First-principles data

- Hf6RuSb2 (P-62m): Meep, on r2SCAN wire grid polarizer contrast ratio at 248 nm 32.6 dB, transmittance of the wire-grid polariser at a wavelength of 248 nm 46 %